Simulation summary

* Ca₂MnO₃ [No. 164]: HSE06 mean electron mass 0.60 m_e
* ZrGe [Cmcm]: WC density of states within about 0.2 eV of the Fermi level 0.359 states/eV per atom